Calculated properties

crystal & case & theory & remark & result \\
\hline
Si0.5Ge0.5(100)-(2×1) slab with every dimer atom bonded to a single Cl & etch step (*Ge)(*GeCl)(*Si)SiCl + Cl2(g) → (*GeCl)(*Si)SiCl2 + *GeCl (Cl2 breaking the Si-Ge back bond), simulation cell with a 1.22 nm² cross-section parallel to the surface & ωB97M-V//r2SCAN+rVV10 & not checked against measurements; one random arrangement of the alloy & reactant adsorption energy before reaction (negative means binding) -0.19 eV; reaction energy with the separated reactants as the zero of energy -1.65 eV \\
H-terminated Si(110) (one H per surface Si atom) & etch step (*Si)(*SiH)2SiH + HBr(g) → (*SiH)2SiHBr + *SiH (HBr breaking the Si-Si back bond), computational cell spanning 1.25 nm² in the surface plane & HSE06-D3(BJ)//r2SCAN+rVV10 with a ωB97M-V cluster correction & not checked against measurements & E_ads of the reactant (negative if bound) -0.15 eV; product energy minus the sum of the isolated reactant energies -0.51 eV \\
α-cristobalite SiO2(101) with 4.9 single silanols per nm² & reaction O-VOCl2* + H2O → O-VOCl(OH)* + HCl (co-reactant's ligand exchange; following O-H* + VOCl3 → O-VOCl2* + HCl; the grafted V is bonded to one O of the surface), 1.63 nm² cell & r2SCAN+rVV10 & not checked against measurements & reactant adsorption energy (negative if bound) -0.71 eV; energy of reaction between isolated reactants and isolated products 0.20 eV; E_rxn at the most stable site found (separated products vs. separated reactants) 0.03 eV; energy change from separated reactants to products still adsorbed on the surface -0.30 eV; desorption energy E_des (gaseous product) 0.50 eV \\
(0001) surface of β-Si3N4 with 6.0 NH2 nm⁻² and 6.0 NH nm⁻² & etch step (*N)2(*NH)SiF + CH2F2(g) → (*N)2SiF2 + *NH(CH2F) (CH2F2 breaking the Si-N back bond (to *NH)), simulation cell with a 1.50 nm² cross-section parallel to the surface & ωB97M-V//r2SCAN+rVV10 & not checked against measurements & reactant adsorption energy before reaction (negative means binding) -0.29 eV \\
bare monoclinic ZrO2(-111) & etch step SF6(g) → F (on 1 Zr) + F (on 2 Zr) + SF4 (on 1 Zr), where the SF4 is held only through its F, with no bond from its S to the surface (SF6 breaking its S-F bond), 1.33 nm² cell & rev-vdW-DF2//r2SCAN+rVV10 & not checked against measurements & reactant adsorption energy before reaction (negative means binding) -0.28 eV \\
hydroxylated monoclinic HfO2(-111) with 2.3 terminal and 2.3 bridging OH/nm² & reaction O-H* + Si(OEt)4 → O-Si(OEt)3* + EtOH (first ligand exchange), cell cross-section 1.31 nm² parallel to the surface & rev-vdW-DF2//r2SCAN+rVV10 & not checked against measurements & reactant adsorption energy (negative if bound) -2.06 eV; energy of reaction between isolated reactants and isolated products -1.34 eV; E_rxn at the most stable site found (separated products vs. separated reactants) -1.91 eV; energy change from separated reactants to products still adsorbed on the surface -2.11 eV; desorption energy E_des (gaseous product) 0.77 eV \\
otherwise H-passivated 4H-SiC(0001) surface with bilayer-high steps & reaction NH3(g) → NH2* + H* (dissociative adsorption; NH2 goes to the Si atom and H to the C atom) at an atom of a step's edge and the lower terrace's nearest (bare C and bare Si), cell cross-section 2.62 nm² parallel to the surface & rev-vdW-DF2//r2SCAN+rVV10 & not checked against measurements & reactant adsorption energy (negative if bound) -0.27 eV; reaction energy with the separated reactants as the zero of energy, to the product -3.97 eV \\
(100) germanium with a 2×1 dimer reconstruction and every dimer atom singly Cl-terminated & etch step (*Ge)2(*GeCl)GeCl + NH3(g) → (*Ge)2(*GeCl)Ge(NH2) + HCl(g) (NH3 replacing Cl), computational cell spanning 1.28 nm² in the surface plane & RPBE//r2SCAN+rVV10 & not checked against measurements & E_ads of the reactant (negative if bound) 0.38 eV; E(separated products) − E(separated reactants) 0.58 eV; relative energy of the adsorbed product state (separated reactants = 0) 0.63 eV; desorption energy E_des of the volatile product -0.05 eV \\